Formula	Symmetry	System	Method	Result
monoclinic TiTaVSi6	P2, no. 3	+3% uniaxial strain along [010]	r2SCAN meta-GGA	average DOS within approximately ±0.2 eV of the Fermi level 0.307 states/eV per atom; E_strained − E_unstrained 15.55 meV per atom; tension-positive uniaxial stress 12.09 GPa
Zr3TiN4	Pmmm	-	DFT (PBEsol)	average DOS within approximately ±0.2 eV of the Fermi level 0.377 states/eV per atom
tetragonal strontium zirconium oxide	I4/mcm, no. 140	-	DFT (PBE)	computed smallest valence-to-conduction band gap at the same k-point 3.709 eV
LiCuBr2	-	ultrathin sheet, -0.5% uniaxial strain in its plane, at right angles to a shortest lattice vector	HSE06+D3(BJ)	computed band gap 4.06 eV